{"compound": "CdGa2HfO6 (cadmium gallium hafnium oxide)", "space_group": "P-3m1", "system": "(11-20) surface, d_slab = 3.4 Å", "method": "HISS", "remark": "doubtful: it includes the strain energy of another functional's geometry", "E_surf [J/m²]": 0.58}
{"compound": "PtZn3 intermetallic", "space_group": "I4/mmm", "system": "(100) surface, d_slab = 7.6 Å", "method": "DFT-r2SCAN", "E_surf [J/m²]": 1.34}
{"compound": "Zr2Nb2Pd intermetallic", "space_group": "I4/mmm", "system": "(101) surface, d_slab = 6.5 Å", "method": "DFT-PBEsol", "E_surf [J/m²]": 2.37}
{"compound": "InAl3As3Sb", "space_group": "R3m", "system": "(11-20) surface, d_slab = 10.4 Å", "method": "SCAN+rVV10", "remark": "doubtful: it includes the strain energy of another functional's geometry", "E_surf [J/m²]": 0.75}
{"compound": "Sc3Pt2", "space_group": "P-3m1", "system": "(10-10) surface, 11.8 Å film", "method": "SCAN+rVV10", "remark": "doubtful: it includes the strain energy of another functional's geometry", "E_surf [J/m²]": 2.05}
{"compound": "LaY4Al2 intermetallic", "space_group": "R-3m", "system": "(11-20) surface, d_slab = 8.0 Å", "method": "DFT-r2SCAN", "E_surf [J/m²]": 1.07}
{"compound": "InGa3P3Sb", "space_group": "P3m1", "system": "(11-20) surface, 10.1 Å film", "method": "mBEEF", "remark": "doubtful: it includes the strain energy of another functional's geometry", "E_surf [J/m²]": 0.47}
{"compound": "ZrPdIn2 intermetallic", "space_group": "Cmcm", "system": "(001) surface, d_slab = 10.4 Å", "method": "DFT-HSE06", "remark": "doubtful: it includes the strain energy of another functional's geometry", "E_surf [J/m²]": 1.51}
{"compound": "Lu2BiO2 (lutetium bismuth oxide)", "space_group": "I4/mmm", "system": "(101) surface, d_slab = 3.6 Å", "method": "DFT-r2SCAN", "E_surf [J/m²]": 0.92}
{"compound": "Co2Pt2NiAl intermetallic", "space_group": "P4mm", "system": "(110) surface, d_slab = 3.8 Å", "method": "PET-OMat-S (machine-learned potential)", "E_surf [J/m²]": 1.91}
{"compound": "SrPtAs (strontium platinum arsenide)", "space_group": "I4_1md", "system": "(100) surface, d_slab = 12.8 Å", "method": "TM", "remark": "doubtful: it includes the strain energy of another functional's geometry", "E_surf [J/m²]": 1.10}
{"compound": "In3Se2S2", "space_group": "C2/m", "system": "(001) surface, d_slab = 19.9 Å", "method": "PET-OMat-S (machine-learned potential)", "E_surf [J/m²]": 0.16}